Computed values

gas-phase dissociation Ni(dmamp) → Ni + dmamp, dmamp: 1-dimethylamino-2-methyl-2-propoxo by ωB97M-V//ωB97X-D3(BJ) (remark: not checked against measurements; the double hybrid and the other functionals disagree) → bond dissociation energy at 0 K 3.75 eV
LaCl<sub>2</sub>Br → LaCl<sub>2</sub> + Br (gas phase) by PBE0-D3(BJ)//ωB97X-D3(BJ) (remark: not checked against measurements) → bond dissociation energy at 0 K 4.63 eV
gas-phase dissociation MoO(OMe)2 → MoO(OMe) + OCH3 by PBE0-D3(BJ)//ωB97X-D3(BJ) (remark: not checked against measurements; a ground state's spin is unsure) → bond dissociation energy at 0 K 3.57 eV
gas-phase dissociation SiMe2(OEt)2 → SiMe2(OEt) + OEt by r2SCAN-D4//ωB97X-D3(BJ) (remark: not checked against measurements; a structure keeps a stray imaginary mode) → bond dissociation energy at 0 K 4.81 eV